Computed values

r2SCAN+rVV10 run on Y2GaTe [Cmcm] finished: elastic stiffness constant C44 = 34.2 GPa, elastic stiffness constant C55 = 80.4 GPa, elastic stiffness constant C66 = 36.8 GPa
r2SCAN meta-GGA run on Al3 Mn1 Rh2 [P4/mmm] finished: elastic stiffness constant C11 = 301 GPa, elastic stiffness constant C12 = 73.0 GPa, elastic stiffness constant C13 = 116 GPa, elastic stiffness constant C33 = 197 GPa, elastic stiffness constant C44 = 127 GPa, elastic stiffness constant C66 = 112 GPa
r2SCAN+U run on NiV(BO3)2 [P-1] finished: elastic stiffness constant C45 = 5.9 GPa, elastic stiffness constant C46 = -11.4 GPa, elastic stiffness constant C56 = -17.7 GPa
r2SCAN meta-GGA run on Al1 Cu1 S1 Te1 [Cc] finished: elastic stiffness constant C11 = 115 GPa, elastic stiffness constant C12 = 32.8 GPa, elastic stiffness constant C13 = 57.7 GPa, elastic stiffness constant C22 = 114 GPa, elastic stiffness constant C23 = 57.1 GPa, elastic stiffness constant C33 = 98.9 GPa